With HSE06, we obtain for Mg4Ga2N (space group I41/amd) a calculated band gap Eg of 0.00 eV.